Computed values

Sr2CdPuO6 [P21/c] / r2SCAN / electron effective mass along c: 8.4 mₑ / electron effective mass along b: 8.7 mₑ
PdIrTe4 [P2/m] / r2SCAN+rVV10 / optical reflectivity R at 450 nm: 53 % / optical reflectivity R at 550 nm: 59 % / optical reflectivity R at 633 nm: 60 % / optical reflectivity R at 650 nm: 60 %
C10H4ClNO2S2 [Pnma] / r2SCAN+rVV10 / electron effective mass along b: 0.91 mₑ / electron effective mass along c: 3.2 mₑ
La2MnPd3Ge4 [P-4m2] / r2SCAN (remark: metallic, and in good metals electrons carry most of the heat) / K/G: 2.57 / longitudinal acoustic velocity: 4.50 km/s / transverse wave speed cT: 2.28 km/s / average sound velocity: 2.55 km/s / θD: 282 K / κ_min: 0.69 W/(m K)